| Compound | System | Method | Remark | Result |
|---|---|---|---|---|
| amorphous WO$_{3}$ with 4.1 OH/nm² (model of the native oxide on W) | tetrakis(dimethylamido)hafnium adsorbed on a full inhibitor layer of 3-hexyne (bound by hexyne + H* → C6H11*; 2.7 per nm²), less one molecule per cell,, 1.46 nm² slab cell, gas phase at 10 Pa | transition-state theory on rev-vdW-DF2//r²SCAN+rVV10 | not checked against measurements; one patch of a glass that a learned potential made; with estimated vibrations | lg θ$_{eq}$ for molecular adsorption at 250 °C, with no reactions considered -8.0 |
| pristine Cu(111) | reaction CCTBA → Co2(CO)5(C6H10)* + CO* (CCTBA = dicobalt hexacarbonyl tert-butylacetylene) at a full inhibitor layer of aniline (bound by aniline → C6H6N* + ½ H2; 5.4 per nm²), less one molecule per cell,, slab cell with a surface area of 1.48 nm² | rev-vdW-DF2//r²SCAN+rVV10 | not checked against measurements; a higher saddle may lie on the way; a surface atom is drawn up, over an unknown barrier; an unconfirmed saddle | TS energy relative to separated reactants 2.20 eV; activation energy E$_{a}$ referenced to the adsorbed state 2.93 eV |
| bare TiN(100) surface | MoCl5 adsorbed on a full inhibitor layer of butanoic acid (bound by nPrCOOH → C4H7O2* + ½ H2; 5.6 per nm²), less one molecule per cell,, slab cell with a surface area of 1.78 nm² | r²SCAN+rVV10 | not checked against measurements; it binds more strongly between the inhibitors; the adsorbed precursor is ionized, so this holds only at about one per cell | molecular adsorption energy (negative if bound) -2.16 eV |
| pristine W(110) | reaction WOCl4 → WOCl3* + Cl* at a full inhibitor layer of (dimethylamino)trimethylsilane (bound by SiMe3(NMe2) → SiC5H14N* + ½ H2; 2.0 per nm²), 1.48 nm² slab cell, gas phase at 10 Pa | transition-state theory on rev-vdW-DF2//r²SCAN+rVV10 | not checked against measurements; from a constrained structure, not a true saddle; may include the layer's own decomposition; other bonds change too; with estimated vibrations | log₁₀ of the net reaction rate per surface site (s⁻¹) at 250 °C, side reactions ignored 4.1; log₁₀ of the net reaction rate per surface site (s⁻¹) at 400 °C, side reactions ignored 4.0; log₁₀ of the net reaction rate per surface site (s⁻¹) at 550 °C, side reactions ignored 4.0 |
| a-SiO$_{2}$/O-Co(C$_{5}$H$_{5}$)* with 4.1 OH nm⁻², formed via O-H* + CoCp2 → O-Co(C$_{5}$H$_{5}$)* + CpH | H2 adsorbed, slab cell with a surface area of 1.45 nm² | optB88-vdW//r²SCAN+rVV10 | not checked against measurements; one patch of a glass that a learned potential made; the precursor's own reaction is doubtful; the slab has a lower form | molecular adsorption energy (negative if bound) -0.82 eV |
| amorphous HfO$_{2}$ with 6.7 OH/nm² | reaction O-H* + Hf(NMe2)4 → O-Hf(NMe2)3* + HNMe2 (Hf(NMe2)4 = tetrakis(dimethylamido)hafnium) at a full inhibitor layer of 1,2-ethanedithiol (bound by ethanedithiol + OH* → C2H5S2* + H2O; 3.3 per nm²), less one molecule per cell,, 1.19 nm² slab cell, gas phase at 10 Pa | transition-state theory on rev-vdW-DF2//r²SCAN+rVV10 | not checked against measurements; from a constrained structure, not a true saddle; one patch of a glass that a learned potential made; with estimated vibrations | decadic logarithm of the reaction probability per incident molecule at 250 °C -1.7 |
| Cu2O(100) with 5.6 bridging OH per nm² (a model of copper's native oxide), carrying the product of O-H* + Mo(NtBu)2(NMe2)2 → O-Mo(NtBu)2(NMe2)* + HNMe2 | H2 adsorbed, 1.43 nm² cell | r²SCAN+rVV10 | - | Δμ per cell on adsorption (positive for positive end outward) 0.02 e Å; ZPVE contribution to the adsorption energy 0.06 eV; entropy change on adsorption (harmonic approximation, 250 °C, 1 bar) -80 J/(mol K) |
| amorphous TiO2 with 4.1 OH per nm², carrying the product of O-H* + Mo(cht)(CO)3 → O-Mo(CO)3(cht·H)* | reaction Mo(CO)3(cht·H)* + H2 → Mo(CO)2(cht·H)(H2)* + CO, 1.46 nm² cell | optB88-vdW//r²SCAN+rVV10 | not checked against measurements; one patch of a glass that a learned potential made | reaction energy with the products still adsorbed, referenced to the separated reactants 0.70 eV; overall energy change of reaction from isolated reactants to isolated products 1.07 eV; energy required to desorb the gaseous product 0.38 eV |
| bare Cu(111) relative to amorphous Si$_{3}$N$_{4}$ carrying F (4.3 nm⁻²) and NH (4.3 nm⁻²) | initial uptake of methoxo(methyl)bis(methylcyclopentadienyl)hafnium with no inhibitor, gas-phase precursor at a pressure of 10 Pa | transition-state theory on optB88-vdW//r²SCAN+rVV10 (no better than guessing on published processes) | r2SCAN+rVV10 missed its lab check on sticking probabilities; first steps on ideal surfaces, not a film's selectivity; one patch of a glass that a learned potential made; the limits are for a further step that takes 1 s or no time; the slab has a lower form; this approach missed its lab check on selectivity; uptake on Cu(111) may be too high | lower bound on log10 of the Cu(111)-to-fluorinated-Si$_{3}$N$_{4}$ uptake rate ratio (150 °C) -2.4; lower bound on log10 of the Cu(111)-to-fluorinated-Si$_{3}$N$_{4}$ uptake rate ratio (250 °C) -1.9; lower bound on log10 of the Cu(111)-to-fluorinated-Si$_{3}$N$_{4}$ uptake rate ratio (350 °C) -1.5; maximum estimated log10 of the Cu(111) to fluorinated Si$_{3}$N$_{4}$ uptake-rate ratio at 150 °C 5.8; maximum estimated log10 of the Cu(111) to fluorinated Si$_{3}$N$_{4}$ uptake-rate ratio at 250 °C 4.8; maximum estimated log10 of the Cu(111) to fluorinated Si$_{3}$N$_{4}$ uptake-rate ratio at 350 °C 4.1 |
| bare Ru(0001) | H2O adsorbed on a full inhibitor layer of methanethiol (bound by MeSH → CH3S* + ½ H2; 6.3 per nm²), 1.57 nm² cell, gas at 10 Pa | transition-state theory on rev-vdW-DF2//r²SCAN+rVV10 | r2SCAN+rVV10 missed its lab check on layers' densities and losses | lg θ$_{eq}$ for molecular adsorption at 250 °C, with no reactions considered -7.0 |
| bare Pnma-NiSi(010) (b < a, c) | Mo(CO)6 adsorbed, slab cell with a surface area of 1.13 nm² | r²SCAN+rVV10 | not checked against measurements; the slab has a lower form | molecular adsorption energy (negative if bound) -1.47 eV |
| amorphous MoO$_{3}$ with 4.1 OH/nm² (model of the native oxide on Mo) | tricarbonyl(trimethylenemethane)ruthenium adsorbed on a full inhibitor layer of butanethiol (bound by BuSH + OH* → C4H9S* + H2O; 4.1 per nm²), less one molecule per cell,, slab cell with a surface area of 1.46 nm² | r²SCAN+rVV10 | one patch of a glass that a learned potential made | smallest separation between an H atom of the molecule and an S atom of an inhibitor 2.81 Å; precursor Ru height above the top non-hydrogen atom of the undisturbed layer -1.0 Å; Bader charge of the adsorbate -0.01 e |